First-principles data

Compound	Space group	System	Functional	Remark	Result
CaCdPH	R-3m	-	SevenNet-l3i5 (machine-learned potential)	-	lowest optical phonon at the zone centre (negative if imaginary) 64.71 cm⁻¹
B2 ruthenium aluminide	-	uniaxial strain ∥ [111]: -3%	CHGNet 0.3.0 (machine-learned potential)	-	lowest optical phonon at the zone centre (negative if imaginary) 153.3 cm⁻¹
Ni2AgGa2	P-3m1	same cell size and shape as Pt2AgGa2	r²SCAN	-	lowest optical phonon at the zone centre (negative if imaginary) 83.15 cm⁻¹
N	P-1	-	r2SCAN+D3(BJ)	-	lowest optical phonon at the zone centre (negative if imaginary) 54.82 cm⁻¹
Ga4PAs3	Amm2	-	r²SCAN	-	lowest optical phonon at the zone centre (negative if imaginary) 65.38 cm⁻¹; mean lattice thermal conductivity at 300 K 36.51 W/(m K); mean lattice thermal conductivity at 300 K with a single isotope of each element 37.28 W/(m K)
LaIBr2	Cmc21	+2% uniaxial strain along [100], other dimensions held	CHGNet 0.3.0+D3(BJ) (machine-learned potential)	doubtful: it relaxed to a cell whose proportions differ from the given one's by over 8%	lowest optical phonon at the zone centre (negative if imaginary) 30.68 cm⁻¹
FrAlO2	Fd-3m	-	GGA-PBEsol	-	lowest optical phonon at the zone centre (negative if imaginary) 81.60 cm⁻¹; mean electronic relative permittivity 3.595; long-wavelength refractive index (mean over directions) 1.896; birefringence (extraordinary less ordinary index) 0.000
Ag2HgGeSSe3	Cm	+1% biaxial strain in the (001) plane, other dimensions held	r²SCAN	-	lowest optical phonon at the zone centre (negative if imaginary) 20.47 cm⁻¹
Cd6Zn2Se5Te3	P3m1	-	GGA-PBEsol	-	lowest optical phonon at the zone centre (negative if imaginary) 15.93 cm⁻¹
BaSrSi4	Immm	-	GGA-PBEsol	-	lowest optical phonon at the zone centre (negative if imaginary) 52.32 cm⁻¹
IrBiTe	P2_13	-	GGA-PBEsol	-	lowest optical phonon at the zone centre (negative if imaginary) 73.84 cm⁻¹; mean lattice thermal conductivity at 300 K 12.56 W/(m K); mean lattice thermal conductivity at 300 K with a single isotope of each element 12.71 W/(m K)
La2AuAl7	P4mm	-	HISS	-	lowest optical phonon at the zone centre (negative if imaginary) 62.84 cm⁻¹
BeCd3Se2Te2	Cmm2	-	r²SCAN	-	lowest optical phonon at the zone centre (negative if imaginary) 38.03 cm⁻¹; mean lattice thermal conductivity at 300 K 4.201 W/(m K); mean lattice thermal conductivity at 300 K with a single isotope of each element 4.283 W/(m K)
In2Al2N3Sb	Pm	-	GGA-PBEsol	-	lowest optical phonon at the zone centre (negative if imaginary) 66.44 cm⁻¹
A15 iron	Pm-3n	-	PET-OMat-S (machine-learned potential)	-	lowest optical phonon at the zone centre (negative if imaginary) 149.7 cm⁻¹
Ag3Au5	Amm2	-	r²SCAN	-	lowest optical phonon at the zone centre (negative if imaginary) 47.40 cm⁻¹
Ge5C3	R3m	-	GGA-PBEsol	-	lowest optical phonon at the zone centre (negative if imaginary) 49.58 cm⁻¹
LiSc2O3H	Immm	-	r²SCAN	-	lowest optical phonon at the zone centre (negative if imaginary) -52.19 cm⁻¹
RbAgCaH4	I4mm	-	PET-MAD-S 1.6 (machine-learned potential)	-	lowest optical phonon at the zone centre (negative if imaginary) -527.8 cm⁻¹
CaRh2O6	P-31m	-	MACE-MPA-0 (machine-learned potential)	-	lowest optical phonon at the zone centre (negative if imaginary) 127.6 cm⁻¹
Ir4GeSi	P4mm	-	HSE06	-	lowest optical phonon at the zone centre (negative if imaginary) -100.5 cm⁻¹
SnSi3	P-6m2	-	HSE06	-	lowest optical phonon at the zone centre (negative if imaginary) 52.04 cm⁻¹
chalcopyrite CdSiAs2	I-42d	+1% biaxial strain in the (100) plane	GGA-PBEsol	-	lowest optical phonon at the zone centre (negative if imaginary) 45.89 cm⁻¹
iron monosilicide	P6/mmm	same cell size and shape as FeGe	r²SCAN	-	lowest optical phonon at the zone centre (negative if imaginary) 169.6 cm⁻¹